Computed values

(131) MnCoB3 surface (#63), terminated by CoB3 over Mn by r²SCAN -> work function φ 5.01 eV
4H-SiC, oxygen-for-carbon substitution (O_C), Wyckoff site 2b, x = 1/3, y = 2/3, z = 0.44 by DD-RSH-CAM (remark: further charges may be stable) -> emission FWHM at 300 K for hole capture in charge state +1 0.47 eV
BaAs2O6 (#15), potassium-for-barium substitution (K_Ba), under the most favorable growth conditions for the defect by r²SCAN with HSE06 band edges (remark: further charges may be stable) -> defect formation enthalpy with the Fermi energy at midgap 0.34 eV
In2HfF6 (#12) by r²SCAN+rVV10 -> formation energy per atom -3.07 eV per atom